PBEsol run on ordered In0.6Al0.4As [R3m], uniaxial [0001] strain of +3% finished: minimum optical phonon frequency ω_min at the Γ point (imaginary modes negative) = 33.65 1/cm